At the ωB97M-V//ωB97X-D3(BJ) level, the process TiHCl3(g) + e⁻ → TiCl3(g) + H⁺(g) + 2e⁻ (remark: not checked against measurements; unsure, as CCSD(T) disagrees) shows a thermochemical threshold Eth(0 K) of 15.47 eV. At the BEEF-vdW on rev-vdW-DF2 geometries level, an ordered monolayer of the carboxylic acid C7H6O2 (R-COOH → RCOO* + ½ H2, R = phenyl) on bare W(110) (4.72 molecules per nm², 2 per cell) (remark: this kind of calculation missed its lab check; such changes were mostly too negative) shows a work function shift ΔΦ on coating of -1.94 eV. At the LAK + Boltzmann transport with a constant mean free path level, Ti2P (P-62m) (crystal structure from r2SCAN) (remark: not checked against measurements) shows an orbital contribution to the transverse MR ratio (3-axis avg., B·λ = 100 T·nm) of 1.8 %, an orbital contribution to the transverse MR ratio (3-axis avg., B·λ = 1000 T·nm) of 52 %, a longitudinal orbital magnetoresistance Δρ/ρ at Bℓ = 100 T nm, averaged over three axes of 0.84 % and a longitudinal orbital magnetoresistance Δρ/ρ at Bℓ = 1000 T nm, averaged over three axes of 17 %. According to r²SCAN, an O atom (bonded to 1 In, 1 Ga and 1 Zn; 2.63 Å from the defect) at interstitial H (charge +1; as a hydroxyl; nearest metals Ga at 2.4 Å, Zn at 2.5 Å, In at 2.9 Å, Zn at 2.9 Å and Zn at 3.0 Å) in low-density amorphous InGaZnO4 (5.24 g/cm³) (remark: such values missed their lab check; a learned potential made the glass; includes a lasting rearrangement of the glass; the sign means little, as η is near 1) has a ¹⁷O QCC (C_Q) of -5.16 MHz and an asymmetry parameter of the nuclear quadrupole interaction of 0.92. According to rev-vdW-DF2//r2SCAN+rVV10, the reaction Si-H* + PCl3 → Si-PCl2* + HCl on H-terminated Si(110) (one H per top-layer Si atom) (in-plane cell area 1.25 nm²) (remark: not checked against measurements) has a reaction energy from the separated reactants to the adsorbed products of -0.24 eV, a reaction energy to the fully separated products, referenced to the separated reactants of -0.01 eV and an E_des of the gaseous product of 0.23 eV. According to rev-vdW-DF2, 2,2,6,6-tetramethyl-3,5-heptanedione (enol) adsorbed on bare Co(0001) (molecularly adsorbed at 0.68 per nm²) has a d_min(C_ads-Co_surf) of 2.01 Å. According to transition-state theory with Eckart tunneling on PW6B95-D3(BJ)//ωB97X-D3(BJ), the ligand-exchange pathway from BCl3 + SiH2I2 to BCl2I + SiH2ClI in the gas phase (remark: not checked against measurements) has a log₁₀ of the rate coefficient in cm³ molecule⁻¹ s⁻¹ at 100 °C in the high-pressure limit of -31.5, a log₁₀ of the rate coefficient in cm³ molecule⁻¹ s⁻¹ at 200 °C in the high-pressure limit of -27.9, a log₁₀ of the rate coefficient in cm³ molecule⁻¹ s⁻¹ at 300 °C in the high-pressure limit of -25.6 and a log₁₀ of the rate coefficient in cm³ molecule⁻¹ s⁻¹ at 400 °C in the high-pressure limit of -23.9. According to HSE06 on r2SCAN geometries, a recoil event initiated on the germanium sublattice of SiGe (F-43m) (PKA coordinated by 4 Si, 144-atom supercell, 0 K, recoil direction [0.17 -1 0.01], 48° from the direction to a bonded neighbor, impact parameter 1.6 Å with the Si atom 4.3 Å ahead, single trajectory, PKA energy 18.8 eV) (remark: not checked against measurements) has a stored defect energy after relaxation of 7.11 eV. At the PBE0-D3(BJ)/SMD//B3LYP-D4 level, the aqueous cleavage of the Hf-O bond of Hf(OH)3-OTi(OH)3 (a cluster model of doped or mixed HfO2) by OH⁻ (3 additional explicit water molecules, 1 M etchant, hydrolysis) (remark: this method missed its lab check; includes the metal's uptake of water; the metal may hold too few waters; forms with a further bridge, which can be much lower, were left out) shows a free energy of the pre-reaction complex with respect to the isolated reactants at 25 °C of -79.0 kJ/mol, a ΔGTS relative to the free reactants for Hf–O bond scission at 25 °C of -14.9 kJ/mol and a ΔGPC relative to isolated reactants (T = 25 °C) of -42.8 kJ/mol. At the CCSD(T)//ωB97X-D3(BJ) level, the ligand-exchange pathway from Ta(CH3)3Cl2 + Si2H6 to TaH(CH3)3Cl + SiH3SiH2Cl in the gas phase (remark: not checked against measurements) shows a reaction enthalpy ΔHr (298 K) of 100.7 kJ/mol. According to r²SCAN, N on O's site in amorphous In-Ga oxide (In:Ga = 1:5) (at an O site originally bonded to Ga at 1.87 Å, Ga at 1.89 Å, In at 2.13 Å) (remark: a learned potential made the glass; not checked against measurements, and a related check on crystals missed; a single hole may be bound too weakly; one site in one model) has an effective correlation energy U of 0.08 eV. At the B2GP-PLYP-D3(BJ)//ωB97X-D3(BJ) level, gaseous CrO2F2 (name: difluorodioxochromium) (remark: not checked against measurements; the double hybrid and the other functionals disagree; spin-contaminated) shows an EA (adiabatic) of 1.84 eV and a negative-ion vertical detachment energy of 1.88 eV. According to r²SCAN, a periodically ordered alloy containing 1 Sc_Al per 4 Al lattice sites in AlN (aluminium nitride) (P6_3mc) (WZ structure, P3m1 Al3ScN4 cell, charge state q = 0, Sc substituted on whole (0001) planes, tension ∥ [0001], other σij = 0) has an elastic strain energy per atom under a tensile strain of 15% of 206.4 meV atom⁻¹, an elastic strain energy per atom under a tensile strain of 16.5% of 241.6 meV atom⁻¹, an elastic strain energy per atom under a tensile strain of 17.5% of 266.7 meV atom⁻¹, an elastic strain energy per atom under a tensile strain of 18.8% of 296.2 meV atom⁻¹ and an elastic strain energy per atom under a tensile strain of 20% of 323.7 meV atom⁻¹. At the r²SCAN level, a Ga atom (bonded to 5 O; 3.74 Å from the defect) at an O vacancy (charge +2; the missing O was bonded to 2 In, 1 Ga and 1 Zn; nearest metals In at 2.1 Å, Ga at 2.2 Å, Zn at 2.5 Å, Zn at 3.6 Å and In at 3.6 Å) in amorphous In-Ga-Zn oxide (In:Ga:Zn = 1:3:2) (remark: not checked against measurements; a learned potential made the glass; without the cell's charged background, about 0.2 eV higher per unit of positive charge; with the core hole its sign may differ) shows a Ga 1s XPS binding energy shift (initial-state approximation) referenced to the mean of all Ga sites in the defect-free film of 0.52 eV and a Ga 1s binding energy shift in the initial-state approximation, relative to the same atom without the defect of 0.18 eV. According to r2SCAN with HSE06 band edges, aluminum-site arsenic in ScAl7N8 (Cm) (alloy with ordered site occupancy, 2a crystallographic site with 4 adjacent nitrogen atoms, 1.91 Å away on average) has a ZPL energy for hole capture by the 0 charge state of 2.78 eV, a Franck–Condon relaxation energy on hole trapping by the 0 charge state of 0.78 eV, an average phonon energy for hole capture in charge state 0 of 69 meV, a lower bound on the electron–phonon coupling strength (Huang–Rhys S) for hole capture at defect charge 0 of 11.3, a classical barrier for nonradiative hole capture in charge state 0 of 1.29 eV and an emission linewidth at 300 K for hole capture by the 0 charge state of 0.58 eV. At the transition-state theory on HSE06-D3(BJ)//r2SCAN+rVV10 level, the reaction Cl* + H* → HCl(g) (recombinative desorption) at the two atoms of one dimer (Ge-Cl and Ge-H) on (001)-(2×1) surface of Si0.75Ge0.25 strained to silicon (−1.0%), hydrogen-terminated away from the reaction site (in-plane supercell area 2.36 nm²) (remark: r2SCAN+rVV10 missed its lab check on barriers; one random arrangement of the alloy; the products lie above the transition state) shows a lg(k/s⁻¹) at 400 °C of -0.3, a lg(k/s⁻¹) at 600 °C of 2.8, a lg(k/s⁻¹) at 800 °C of 4.8 and a lg(k/s⁻¹) at 1000 °C of 6.1.